Simulation summary

formula	system	method	remark	s-like net spin within the atom's PAW radius [electrons]	p contribution to the atom's net spin in its projector augmented-wave (PAW) sphere [electrons]	l = 2 spin population in the atom's PAW augmentation sphere [electrons]
low-density a-InGaZnO4 model with ρ = 4.75 g·cm⁻³	Zn atom (neighbours O at 1.91, 1.96, 1.96 and 2.19 Å; nearest metal Ga at 2.69 Å; 2.92 Å from the defect) at an O vacancy (charge +1; the missing O was bonded to 1 In, 1 Ga and 2 Zn; nearest metals Zn at 2.1 Å, Ga at 2.2 Å, In at 2.4 Å, Zn at 2.9 Å and Zn at 2.9 Å)	HSE06 on r²SCAN geometries	a learned potential made the glass; this form is never the stable one in HSE06	0.004	0.004	0.002